{"compound": "Sr2ZnO3", "space_group": "C2/c", "system": "Al substituting for Zn, 1 in 4", "method": "HSE", "substitution energy E_sub [eV]": -1.73}
{"compound": "BiAu2Ba5", "space_group": "Fmmm", "system": "Rb replacing Ba (14-fold site), 1 in 20", "method": "PET-OMat-S (machine-learned potential)", "substitution energy E_sub [eV]": 0.46}
{"compound": "Ba2Au4ZnGa3", "space_group": "C222", "system": "Pb substituting for Ga (4-fold site), 1 in 9", "method": "r²SCAN", "substitution energy E_sub [eV]": 0.24}
{"compound": "SnCoTi4", "space_group": "P4/mcc", "system": "Cd replacing Sn, 1 in 4", "method": "r²SCAN", "substitution energy E_sub [eV]": 0.82}
{"compound": "Ge3Si", "space_group": "Pmm2", "system": "P replacing Ge (next to 4 Ge), 1 in 24", "method": "HSE", "substitution energy E_sub [eV]": 0.66}
{"compound": "PtSn3S6Se2", "space_group": "P3m1", "system": "As replacing Se (next to 3 Pt), 1 in 6", "method": "DFT-LDA", "remark": "doubtful: it includes the strain energy of another functional's geometry", "substitution energy E_sub [eV]": 0.74}
{"compound": "La2PoH4", "space_group": "R-3m", "system": "Bi replacing Po, 1 in 4", "method": "HSE", "substitution energy E_sub [eV]": 1.94}
{"compound": "Pt5PdCu6", "space_group": "P2/m", "system": "Co substituting for Pt (next to 8 Cu and 4 Pt), 1 in 10", "method": "GGA-PBEsol", "substitution energy E_sub [eV]": 0.74}
{"compound": "TaWS4", "space_group": "Pmmn", "system": "V substituting for Ta, 1 in 4", "method": "r²SCAN+D3(BJ)-ATM", "substitution energy E_sub [eV]": 0.68}
{"compound": "D03 GaFe3", "system": "Co replacing Fe (next to 8 Fe), 1 in 24", "method": "BEEF-vdW", "remark": "doubtful: it includes the strain energy of another functional's geometry", "substitution energy E_sub [eV]": 0.13}
{"compound": "CdHg4Zn2Te7", "space_group": "Imm2", "system": "Sb substituting for Te (site 3 of 7), 1 in 14", "method": "HSE", "remark": "doubtful: it includes the strain energy of another functional's geometry", "substitution energy E_sub [eV]": 1.54}
{"compound": "Hf4SSe3Te4", "space_group": "Pm", "system": "Lu substituting for Hf (site 3 of 4), 1 in 8", "method": "optB88-vdW", "remark": "doubtful: it includes the strain energy of another functional's geometry", "substitution energy E_sub [eV]": -0.48}